Calculated properties

Crystal & System & Method & Remark & Result \\
\hline
amorphous Ga-Zn oxide (Ga:Zn = 1:5) & 13 non-hydroxyl O atoms (those within 4 Å of the defect) at interstitial H (charge +1; as a hydroxyl; nearest metals Zn at 2.4 Å, Zn at 2.6 Å, Zn at 3.1 Å, Ga at 3.1 Å and Zn at 3.1 Å) & DFT-r2SCAN & not checked against measurements; a learned potential made the glass; without the cell's charged background, about 0.2 eV higher per unit of positive charge & average initial-state O 1s core-level binding energy shift relative to the same atoms in the defect-free structure 0.08 eV \\
amorphous mixed oxide of indium, gallium and zinc in the atomic proportions 4:1:1 & 12 O atoms (those within 4 Å of the defect) at an O vacancy holding one H (charge +1; as H on metal; the missing O was bonded to 3 In; nearest metals In at 2.1 Å, In at 2.3 Å, In at 2.5 Å, In at 3.1 Å and In at 3.2 Å) & DFT-r2SCAN & not checked against measurements; a learned potential made the glass; without the cell's charged background, about 0.2 eV higher per unit of positive charge & average initial-state O 1s core-level binding energy shift relative to the same atoms in the defect-free structure 0.12 eV \\
amorphous mixed oxide of indium, gallium and zinc in the atomic proportions 2:1:3 & 13 O atoms (those within 4 Å of the defect) at an O vacancy holding one H (charge -1; as H on metal; the missing O was bonded to 1 Ga and 3 Zn; nearest metals Ga at 1.8 Å, Zn at 1.9 Å, Zn at 2.5 Å, Zn at 2.9 Å and Zn at 3.3 Å) & DFT-r2SCAN & not checked against measurements; a learned potential made the glass; it may ionize in a larger cell; metals trap two of the electrons, and in HSE06 such forms are almost never as stable as charge +1; without the cell's charged background, about 0.2 eV higher per unit of positive charge & average initial-state O 1s core-level binding energy shift relative to the same atoms in the defect-free structure 0.02 eV \\
amorphous mixed oxide of indium, gallium and zinc in the atomic proportions 3:1:2 & 11 O atoms (those within 4 Å of the defect) at an O vacancy (charge 0; the missing O was bonded to 2 In, 1 Ga and 1 Zn; nearest metals In at 1.7 Å, Ga at 1.8 Å, In at 2.7 Å, Zn at 2.7 Å and Ga at 3.6 Å) & DFT-r2SCAN & not checked against measurements; a learned potential made the glass & average initial-state O 1s core-level binding energy shift relative to the same atoms in the defect-free structure -0.09 eV \\
amorphous mixed oxide of indium, gallium and zinc in the atomic proportions 10:1:1 & 11 O atoms (those within 4 Å of the defect) at an O vacancy (charge 0; the missing O was bonded to 4 In; nearest metals In at 1.5 Å, In at 1.9 Å, In at 2.4 Å, In at 2.6 Å and In at 3.7 Å) & DFT-r2SCAN & not checked against measurements; a learned potential made the glass; includes a lasting rearrangement of the glass & average initial-state O 1s core-level binding energy shift relative to the same atoms in the defect-free structure 0.17 eV \\
amorphous mixed oxide of indium, gallium and zinc in the atomic proportions 1:1:4 & 20 O atoms (those within 4 Å of the defect) at an O vacancy with one H 3.8 Å away (charge -1; as H on metal; the missing O was bonded to 1 In, 1 Ga and 2 Zn; the metals nearest to the vacant site are Zn at 1.6 Å, In at 1.6 Å, Zn at 2.1 Å, Zn at 2.4 Å and Ga at 2.9 Å) & DFT-r2SCAN & not checked against measurements; a learned potential made the glass; it may ionize in a larger cell; metals trap two of the electrons, and in HSE06 such forms are almost never as stable as charge +1; without the cell's charged background, about 0.2 eV higher per unit of positive charge & average initial-state O 1s core-level binding energy shift relative to the same atoms in the defect-free structure -0.03 eV \\
amorphous GaZnO_x (Ga/Zn = 5/1) & 12 non-hydroxyl O atoms (those within 4 Å of the defect) at interstitial H (charge +1; as a hydroxyl; nearest metals Ga at 2.3 Å, Zn at 2.3 Å, Ga at 2.6 Å, Ga at 2.7 Å and Ga at 2.8 Å) & DFT-r2SCAN & not checked against measurements; a learned potential made the glass; includes a lasting rearrangement of the glass; without the cell's charged background, about 0.2 eV higher per unit of positive charge & average initial-state O 1s core-level binding energy shift relative to the same atoms in the defect-free structure 0.07 eV \\
amorphous In-Ga-Zn oxide (In:Ga:Zn = 2:1:1) & 9 non-hydroxyl O atoms (those within 4 Å of the defect) at interstitial H (charge -1; as a hydroxyl; nearest metals Zn at 2.4 Å, Zn at 2.4 Å, Ga at 2.8 Å, In at 2.9 Å and Ga at 3.0 Å) & DFT-r2SCAN & not checked against measurements; a learned potential made the glass; it may ionize in a larger cell; metals trap two of the electrons, and in HSE06 such forms are almost never as stable as charge +1; without the cell's charged background, about 0.2 eV higher per unit of positive charge & average initial-state O 1s core-level binding energy shift relative to the same atoms in the defect-free structure -0.12 eV \\
amorphous GaZnO_x (Ga/Zn = 1/1) & 11 non-hydroxyl O atoms (those within 4 Å of the defect) at interstitial H (charge +1; as a hydroxyl; nearest metals Ga at 2.4 Å, Zn at 2.6 Å, Zn at 2.6 Å, Ga at 2.6 Å and Zn at 2.7 Å) & DFT-r2SCAN & not checked against measurements; a learned potential made the glass; without the cell's charged background, about 0.2 eV higher per unit of positive charge & average initial-state O 1s core-level binding energy shift relative to the same atoms in the defect-free structure 0.16 eV \\
amorphous In-Zn oxide (In:Zn = 1:1) & 11 O atoms (those within 4 Å of the defect) at an O vacancy (charge 0; the missing O was bonded to 2 In and 2 Zn; nearest metals In at 1.4 Å, Zn at 1.7 Å, In at 2.6 Å, Zn at 2.7 Å and Zn at 3.0 Å) & DFT-r2SCAN & not checked against measurements; a learned potential made the glass; it may ionize in a larger cell & average initial-state O 1s core-level binding energy shift relative to the same atoms in the defect-free structure 0.00 eV \\
amorphous Al$_2$O$_3$ capacitor with TaN(001) electrodes & model's 15 O atoms bonded to three Al and one Ta in the amorphous Al2O3 in a stack & PBEsol on r²SCAN geometries & atoms' shifts narrowly missed their lab check; one small model of the interface; the stack has a lower, rebuilt form; the shift's zero is unsure by a few tenths of an eV & average initial-state O 1s chemical shift referenced to the mean peak position in amorphous Al$_2$O$_3$ between 3 and 5.5 Å from the metal 0.31 eV; O 1s ΔBE (initial state, min) vs. the a-Al$_2$O$_3$ average at 3–5.5 Å from the metal -0.08 eV; max. initial-state O 1s BE shift vs. the mean BE in a-Al$_2$O$_3$, 3–5.5 Å from the metal 0.62 eV \\
amorphous In-Ga oxide (In:Ga = 3:1) & 12 non-hydroxyl O atoms (those within 4 Å of the defect) at interstitial H (charge +1; as a hydroxyl; nearest metals Ga at 2.2 Å, In at 2.6 Å, In at 3.0 Å, Ga at 3.1 Å and In at 3.2 Å) & DFT-r2SCAN & not checked against measurements; a learned potential made the glass; without the cell's charged background, about 0.2 eV higher per unit of positive charge & average initial-state O 1s core-level binding energy shift relative to the same atoms in the defect-free structure 0.13 eV \\